Simulation summary

oxygen-for-tellurium substitution paired with a neighbouring tellurium vacancy within the same tellurium sublayer of free-standing 1L 2H-MoTe2
functional: r2SCAN+rVV10
remark: not checked against measurements
Eb (positive means attraction) for neutral defects: 0.08 eV

(O_Se)_2 complex on adjacent sites across the thickness of a free-standing 2H-WSe2 single layer
functional: rev-vdW-DF2
remark: not checked against measurements
Eb (positive means attraction) for neutral defects: 0.18 eV

substitutional P on one S site with an adjacent S vacancy on the opposite side of free-standing monolayer 2H-MoS2
functional: rev-vdW-DF2
remark: not checked against measurements
Eb (positive means attraction) for neutral defects: 0.14 eV

a vacancy of B beside a vacancy of N in free-standing monolayer h-BN
functional: rev-vdW-DF2
remark: not checked against measurements
Eb (positive means attraction) for neutral defects: 6.49 eV